DFT results

At the PBE0-D3(BJ)//ωB97X-D3(BJ) level, dissociative electron attachment to gas-phase YI2 yielding YI⁻ + I (remark: not checked against measurements; includes a large, rough spin-orbit shift) shows a thermochemical threshold energy at 0 K of 2.80 eV. According to r2SCAN+rVV10, a free-standing (111) film of 5 cation layers cut from polar orthorhombic (Pca21) HfO2 (polar axis c, with 6 H2O taken up on each face per 45 Å² cell) (remark: not checked against measurements) has a mean bond length in cation layer 1 (counted from the polarization's positive face) of 2.119 Å, a mean bond length in cation layer 2 (counted from the polarization's positive face) of 2.122 Å, a mean bond length in cation layer 3 (counted from the polarization's positive face) of 2.122 Å, a mean bond length in cation layer 4 (counted from the polarization's positive face) of 2.122 Å and a mean bond length in cation layer 5 (counted from the polarization's positive face) of 2.126 Å. At the r²SCAN level, the point defect Al_Ga in β-gallium(III) oxide (space group C2/m) (charge-state-specific ground-state geometry) (remark: not checked against measurements) shows a relaxation volume (charge 0) of -3.4 Å³, a slope of the formation energy with tensile biaxial strain in the (001) plane (charge 0) of 56 meV/% and a slope of the formation energy with tensile strain under uniaxial stress along [100] (charge 0) of 11 meV/%. According to BEEF-vdW on rev-vdW-DF2 geometries, an ordered monolayer of the thiol C4H10S (R-SH → RS* + ½ H2, R = butyl) on clean gold (111) surface (coverage 4.58 molecules nm⁻², 1 per surface cell) (remark: this kind of calculation missed its lab check; without the metal adatoms that real thiolates bind; such changes were mostly too negative; without the herringbone reconstruction) has a change in work function on coating of -1.26 eV. At the a collision-limit estimate on ωB97M-V//PBE0-D3(BJ) level, the gas-phase reaction GeH2(NH2Me) → GeH2 + MeNH2 (remark: not checked against measurements) shows a log10 of an upper bound on the high-pressure rate constant in s⁻¹ (200 °C) of 5.6, a log10 of an upper bound on the high-pressure rate constant in s⁻¹ (300 °C) of 7.6 and a log10 of an upper bound on the high-pressure rate constant in s⁻¹ (400 °C) of 9.0. At the dielectric-dependent range-separated hybrid r2SCAN level, Se-substitutional S in freestanding ML InSe shows a most stable charge with Fermi level in mid gap of 0.00 e and an only stable charge of 0.00 e. At the rev-vdW-DF2 level, the surface reaction CH3CH2C(O)CHCHCCH* + O* ⟶ CH3CHC(O)CHCHCCH* + OH* on the Mo(110) slab (remark: the barrier may be too low, as DFT didn't follow the whole path) shows a C-H distance in the transition state (breaking bond) of 1.52 Å, a H-O distance in the transition state (forming bond) of 1.13 Å, a magnitude of the transition state's imaginary frequency (rigid slab) of 793 cm-1, a net Bader charge on the adsorbate in the transition state of -2.97 e and a zero-point correction to the forward barrier of -0.14 eV. According to ωB97M-V/C-PCM//B3LYP-D4, the aqueous cleavage of the Ge-F bond of Ge(OH)3-F by H2O2 (keeping its O-O bond) (3 further explicit waters, etchant at 1 mol/L, associative path) (remark: this method missed its lab check) has a Gibbs energy of the reactant complex relative to the separated reactants (25 °C) of 17.3 kJ/mol, a Gibbs energy of the first transition state relative to the separated reactants (Ge-O forms, 25 °C) of 26.5 kJ/mol, a Gibbs energy of the first intermediate relative to the separated reactants (adduct, 25 °C) of 18.4 kJ/mol, a Gibbs energy of the second intermediate relative to the separated reactants (adduct, 25 °C) of 26.4 kJ/mol, a Gibbs energy of the third transition state relative to the separated reactants (Ge-F breaks and 2 H transfers, 25 °C) of 48.3 kJ/mol and a Gibbs energy of the product complex relative to the separated reactants (25 °C) of 43.3 kJ/mol.